{"formula": "HfNb2Mn", "sg": "Immm", "xc": "RPA@r2SCAN", "formation energy [eV per atom]": -0.05}
{"formula": "cubic ordered Sr0.25Ca0.75O", "sg": "Pm-3m", "case": "+3% biaxial strain in the (001) plane", "xc": "r2SCAN", "energy relative to the unstrained structure [meV atom⁻¹]": 17.73, "average in-plane stress (tensile positive) [GPa]": 5.953}